Within DFT-HSE06, AlB2As3(100) [I-4m2, tetragonal] (film 5.3 angstroms in thickness) (remark: doubtful) is found to have a vacuum work function of 4.92 eV. Within DFT-HSE06, the (0001) surface of RhPd3As8 [R-3] (3.5 Å film) is found to have a vacuum work function of 5.00 eV. Within DFT-PBEsol, Ir3Co(100) [I4/mmm, tetragonal] (film 3.7 angstroms in thickness) is found to have a vacuum work function of 5.51 eV. Within EV93, MgAgBi(001) [P4/nmm, tetragonal] (film 20.6 angstroms in thickness) (remark: doubtful) is found to have a vacuum work function of 3.25 eV.